Calculated properties

According to HSE06 hybrid DFT, interstitial Cu at the Σ19 (331)[1-10] symmetric tilt grain boundary in diamond-cubic Si (charge 0, one solute atom per 0.97 nm²) (remark: not checked against measurements) has a solute trapping energy at the most stable trap site relative to an interstitial site in bulk Si, negative if trapped of -0.41 eV.